Computed values

Crystal	Space group	Theory	Result
FeZrCl6	P-31c	a test of r2SCAN+U+rVV10's magnetic order (no splitting calculated)	mean altermagnetic splitting in HSE06 0.000 eV
Ga3Te2Se	C2/m	r2SCAN	density 4.90 g/cm³; energy above competing phases 18 meV/atom
MnGa2	I4/mmm	r2SCAN+rVV10	density 7.02 g/cm³; energy above competing phases 41 meV/atom; cohesive energy 3.33 eV/atom; states at Fermi level 0.35 per eV per atom
KSbS3	Amm2	r2SCAN+rVV10	formation energy -0.46 eV/atom